Simulation summary

When Nb$_6$Pd$_7$ [R-3m] is calculated with r2SCAN (remark: the magnetic order is undecided), the largest local moment is 0.75 Bohr magnetons, the μ_0M_s is 0.12 T, the magnitude of the spin polarisation of the Fermi-level density of states is 13 % and the lowest energy among non-FM spin configurations, referenced to FM is 2 meV per magnetic atom.
When MgV$_2$O$_5$ [Pmmn] is calculated with r²SCAN+U, the largest local moment is 0.72 Bohr magnetons, the μ_0M_s is 0.00 T and the lowest energy among non-FM spin configurations, referenced to FM is -7.1 meV per magnetic atom.
We ran r2SCAN on Ni$_2$MnGa [I4/mmm] and found that its largest local moment is 3.62 Bohr magnetons, its μ_0M_s is 1.15 T, its magnitude of the spin polarisation of the Fermi-level density of states is 2 % and its lowest energy among non-FM spin configurations, referenced to FM is 60 meV per magnetic atom. When Ni2MnGa (Heusler, Fm-3m) is measured, the saturation magnetisation is 0.603 T (290 K). When Ni2MnGa (tetragonal martensite) is measured, the ordered moment is 2.83 μB (for Mn, extrapolated to 0 K by fit, polarised neutron scattering).
When Co$_8$Rh$_{15}$ZrS$_{32}$ [Cm] is calculated with r2SCAN (remark: the magnetic order is undecided), the largest local moment is 2.15 Bohr magnetons, the μ_0M_s is 0.06 T, the magnitude of the spin polarisation of the Fermi-level density of states is 70 % and the lowest energy among non-FM spin configurations, referenced to FM is -64 meV per magnetic atom.
We ran r2SCAN on Sr$_7$Pa$_4$TiF$_{44}$ [P1] (remark: the magnetic order is undecided) and found that its largest local moment is 0.53 Bohr magnetons, its μ_0M_s is 0.03 T and its lowest energy among non-FM spin configurations, referenced to FM is 0.0 meV per magnetic atom.
We ran r2SCAN on Y12Ni6Sn [Im-3] (remark: the magnetic order is undecided) and found that its largest local moment is 0.08 Bohr magnetons, its μ_0M_s is 0.04 T and its magnitude of the spin polarisation of the Fermi-level density of states is 13 %.
When Fe$_3$Pd$_{13}$ [Amm2] is calculated with r2SCAN, the largest local moment is 3.56 Bohr magnetons, the μ_0M_s is 0.72 T, the magnitude of the spin polarisation of the Fermi-level density of states is 61 % and the lowest energy among non-FM spin configurations, referenced to FM is 58 meV per magnetic atom.
When LaMn6Sn6 [P6/mmm] is calculated with r2SCAN (remark: the magnetic order is undecided), the largest local moment is 3.85 Bohr magnetons, the μ_0M_s is 0.94 T, the magnitude of the spin polarisation of the Fermi-level density of states is 34 % and the lowest energy among non-FM spin configurations, referenced to FM is 3 meV per magnetic atom.
When LaCoO3 [C2/c] is calculated with HSE06, the largest local moment is 3.02 Bohr magnetons and the μ_0M_s is 0.41 T. Experimentally, LaCoO3 (phase not stated) has a saturation moment per atom of 0.14 μB (epitaxial film under tensile strain).
We ran r2SCAN on GdCuPb [P6$_3$/mmc] and found that its largest local moment is 7.16 Bohr magnetons, its μ_0M_s is 0.00 T, its magnitude of the spin polarisation of the Fermi-level density of states is 0.00 % and its lowest energy among non-FM spin configurations, referenced to FM is -6 meV per magnetic atom.
When Mn2RhGe3 [Cmmm] is calculated with r2SCAN, the largest local moment is 2.86 Bohr magnetons, the μ_0M_s is 0.00 T, the magnitude of the spin polarisation of the Fermi-level density of states is 0.00 % and the lowest energy among non-FM spin configurations, referenced to FM is -68 meV per magnetic atom.
When Sr4Mg4HgCo3(PO4)8 [P1] is calculated with r²SCAN+U (remark: the magnetic order is undecided), the largest local moment is 2.61 Bohr magnetons, the μ_0M_s is 0.06 T and the lowest energy among non-FM spin configurations, referenced to FM is -1 meV per magnetic atom.
When Mg$_4$VO$_5$ [I4/m] is calculated with r²SCAN+rVV10, the largest local moment is 2.16 Bohr magnetons, the μ_0M_s is 0.00 T and the lowest energy among non-FM spin configurations, referenced to FM is -55 meV per magnetic atom.
We ran revTPSS on CaScBi [I4/mmm] (remark: the magnetic order is undecided) and found that its largest local moment is 0.44 Bohr magnetons, its μ_0M_s is 0.09 T, its magnitude of the spin polarisation of the Fermi-level density of states is 49 % and its lowest energy among non-FM spin configurations, referenced to FM is 5 meV per magnetic atom.
We ran r²SCAN+U+rVV10 on Cu$_8$CoV$_7$O$_{32}$ [Fmm2] and found that its largest local moment is 1.72 Bohr magnetons, its μ_0M_s is 0.00 T and its lowest energy among non-FM spin configurations, referenced to FM is -10 meV per magnetic atom.
When Mn2Al2Ge [C2/m] is calculated with r2SCAN, the largest local moment is 2.85 Bohr magnetons, the μ_0M_s is 0.00 T, the magnitude of the spin polarisation of the Fermi-level density of states is 0.00 % and the lowest energy among non-FM spin configurations, referenced to FM is -8 meV per magnetic atom.
When Gd$_2$Os [Pnma] is calculated with r2SCAN (remark: the magnetic order is undecided), the largest local moment is 7.14 Bohr magnetons, the μ_0M_s is 2.33 T, the magnitude of the spin polarisation of the Fermi-level density of states is 32 % and the lowest energy among non-FM spin configurations, referenced to FM is 3 meV per magnetic atom.
We ran r2SCAN on Ba$_3$Mn$_2$IrO$_9$ [R-3m] and found that its largest local moment is 2.47 Bohr magnetons and its μ_0M_s is 0.00 T.
When Sr$_2$InRuO$_6$ [C2/m] is calculated with r2SCAN, the largest local moment is 1.59 Bohr magnetons, the μ_0M_s is 0.00 T and the lowest energy among non-FM spin configurations, referenced to FM is -19 meV per magnetic atom.
When Gd$_3$Co$_4$Ge$_4$ [I-43m] is calculated with r2SCAN, the largest local moment is 7.03 Bohr magnetons, the μ_0M_s is 0.00 T, the magnitude of the spin polarisation of the Fermi-level density of states is 0.00 % and the lowest energy among non-FM spin configurations, referenced to FM is -36 meV per magnetic atom.
When Mn$_{15}$SnO$_4$F$_{24}$ [Cm] is calculated with r²SCAN+U (remark: the magnetic order is undecided), the largest local moment is 4.21 Bohr magnetons, the μ_0M_s is 0.11 T and the lowest energy among non-FM spin configurations, referenced to FM is -21 meV per magnetic atom.
We ran r2SCAN on Ca23Ge4AsO32 [P1] (remark: the magnetic order is undecided) and found that its largest local moment is 0.14 Bohr magnetons and its μ_0M_s is 0.01 T.
When In36OsTe17Se18 [Cm] is calculated with r²SCAN+rVV10, the largest local moment is 1.25 Bohr magnetons, the μ_0M_s is 0.00 T and the lowest energy among non-FM spin configurations, referenced to FM is -4 meV per magnetic atom.
We ran r2SCAN on Ni7Pt3 [Pmm2] and found that its largest local moment is 0.93 Bohr magnetons, its μ_0M_s is 0.63 T, its magnitude of the spin polarisation of the Fermi-level density of states is 66 % and its lowest energy among non-FM spin configurations, referenced to FM is 5 meV per magnetic atom.
When MnCo2Al4 [R-3m] is calculated with r2SCAN, the largest local moment is 3.17 Bohr magnetons, the μ_0M_s is 0.00 T, the magnitude of the spin polarisation of the Fermi-level density of states is 0.00 % and the lowest energy among non-FM spin configurations, referenced to FM is -16 meV per magnetic atom.
When CoP2O6 [C2/c] is calculated with r²SCAN+U+rVV10, the largest local moment is 2.63 Bohr magnetons, the μ_0M_s is 0.00 T and the lowest energy among non-FM spin configurations, referenced to FM is -2 meV per magnetic atom.
We ran r2SCAN on SmMn$_6$Ge$_6$ [P6/mmm] (remark: 4f moments left out) and found that its largest local moment is 2.49 Bohr magnetons, its μ_0M_s is 0.00 T, its magnitude of the spin polarisation of the Fermi-level density of states is 0.00 % and its lowest energy among non-FM spin configurations, referenced to FM is -16 meV per magnetic atom.
We ran r²SCAN+U on NiZr(BO$_3$)$_2$ [R-3] and found that its largest local moment is 1.74 Bohr magnetons, its μ_0M_s is 0.00 T and its lowest energy among non-FM spin configurations, referenced to FM is -1 meV per magnetic atom.
When NiAu3O6 [Cmmm] is calculated with r2SCAN, the largest local moment is 0.75 Bohr magnetons, the μ_0M_s is 0.00 T, the magnitude of the spin polarisation of the Fermi-level density of states is 0.00 % and the lowest energy among non-FM spin configurations, referenced to FM is -21 meV per magnetic atom.
When Ca$_3$MnZr$_4$(AsO$_4$)$_8$ [I-42m] is calculated with B3LYP (remark: the magnetic order is undecided), the largest local moment is 4.32 Bohr magnetons and the μ_0M_s is 0.10 T.
We ran r2SCAN on AuCu3-type USn$_3$ and found that its largest local moment is 2.49 Bohr magnetons, its μ_0M_s is 0.00 T, its magnitude of the spin polarisation of the Fermi-level density of states is 0.00 % and its lowest energy among non-FM spin configurations, referenced to FM is -109 meV per magnetic atom.
We ran r²SCAN+rVV10 on CrTeSe$_4$ [P2/m] (remark: the magnetic order is undecided) and found that its largest local moment is 2.73 Bohr magnetons, its μ_0M_s is 0.18 T, its magnitude of the spin polarisation of the Fermi-level density of states is 24 % and its lowest energy among non-FM spin configurations, referenced to FM is 1 meV per magnetic atom.